First-principles data

When ordered LiTa0.5Nb0.5O3 (space group P4/m, tetragonal) is calculated with PBE, the hole mass (harmonic mean over directions) is 1.737 m_e.
When PbSi4C5 (space group R3m, rhombohedral) is calculated with RPBE, the hole mass (harmonic mean over directions) is 0.614 m_e.